According to DFT-r2SCAN, HfCo2Si2 (hafnium cobalt silicide) (I4/mmm) has an unscreened plasma energy ħω_pl of 4.5 eV, a ⟨v_F²⟩^(1/2) of 0.51 ×10⁶ m/s, a density of states at the Fermi level for both spins of 0.40 per eV per atom, a λ of 0.22, a transport electron-phonon coupling constant of 0.24 and a λtr-weighted median phonon energy of 19 meV.
According to DFT-r2SCAN, V4GaC3 (P63/mmc) has an unscreened plasma energy ħω_pl of 2.6 eV, a ⟨v_F²⟩^(1/2) of 0.27 ×10⁶ m/s, an electron–phonon coupling-weighted log-average phonon energy ħω_log of 35 meV, an Allen–Dynes root-mean-square phonon frequency ω2 of 46 meV, a λ⟨ω²⟩ of 470 meV² and a phonon energy at which the cumulative electron-phonon coupling λ(ω) reaches half its total of 33 meV.